Simulation summary

| formula | theory | remark | electron barrier [eV] | hole barrier [eV] |
|---|---|---|---|---|
| monolayer HfSe2 on V(110) | r2SCAN+rVV10 with HSE06 band edges | the sheet didn't stay whole; this method failed a lab check: a barrier's change between two contacts, against spectra | 0.211 | 0.925 |
| aluminum(110)/Ba3P4(010) interface | r2SCAN+rVV10 with HSE06 band edges | this method failed a lab check: a barrier's change between two metals on one substrate | 0.637 | 0.433 |
| P63/mmc Re(0001) on Fdd2 PdF4(100) | r2SCAN+rVV10 with HSE06 band edges | this method failed a lab check: a barrier's change between two metals on one substrate | 0.470 | 2.49 |
| Ta3Al2C(100)/Hf2N2S(01-11) interface | r2SCAN+rVV10 with HSE06 band edges | this method failed a lab check: a barrier's change between two metals on one substrate | 0.229 | 1.52 |
| zirconium trialuminide (101)/ScNiSb(110) interface | r2SCAN+rVV10 with HSE06 band edges | this method failed a lab check: a barrier's change between two metals on one substrate | 0.226 | 0.134 |
| δ-NbN(100)/silicon carbide (100) (F-43m) interface | r2SCAN+rVV10 with HSE06 band edges | this method failed a lab check: a barrier's change between two metals on one substrate | 1.01 | 1.22 |
| PrHg(111)/cesium oxide (0001) interface | r2SCAN+rVV10 with HSE06 band edges | this method failed a lab check: a barrier's change between two metals on one substrate; 4f levels left out | 1.71 | 0.559 |
| palladium(111)/Ba5Ta4O15(0001) interface, coincidence cell 2 | r2SCAN+rVV10 with HSE06 band edges | this method failed a lab check: a barrier's change between two metals on one substrate | 1.57 | 2.78 |